Calculated properties

MgLaY [I4mm], strained +2.25% in shear between [110] and [001]
functional: LDA
density of states within about 0.4 eV of the Fermi level: 1.184 states/eV per atom

PdPtAg10 [C2/m]
functional: PBEsol
density of states within about 0.4 eV of the Fermi level: 0.274 states/eV per atom
shear modulus (Hill average): 41.38 GPa
Young's modulus (Hill average): 112.7 GPa
highest zone-centre vibration of the computed cell: 190.7 cm⁻¹
energy of mixing from PdAg5 and PtAg5 in the Cmmm structure: -1.999 meV/atom
Poisson's ratio (Hill average): 0.362

Ni5Pt3Al2 [Pm]
functional: PBEsol
density of states within about 0.4 eV of the Fermi level: 1.175 states/eV per atom
shear modulus (Hill average): 73.21 GPa
Young's modulus (Hill average): 198.0 GPa
highest zone-centre vibration of the computed cell: 334.4 cm⁻¹
energy of mixing from Ni4Al and Pt4Al in the I4/m structure: -56.44 meV/atom
Poisson's ratio (Hill average): 0.352

MnWB4 [Immm]
functional: HSE06
density of states within about 0.4 eV of the Fermi level: 0.269 states/eV per atom
spin polarisation near the Fermi level: 33.76 %
highest zone-centre vibration of the computed cell: 885.5 cm⁻¹
largest spin moment on one atom: 4.014 μB